HSE06 predicts that the (11$\bar{2}$0) surface of AlGeP (P3m1) (t$_{film}$ = 3.9 Å) has an electron affinity of 3.98 eV.
PBEsol predicts that the (10$\bar{1}$0) surface of LiF$_{2}$H (R$\bar{3}$m) (t$_{film}$ = 5.2 Å) has an electron affinity of 2.11 eV.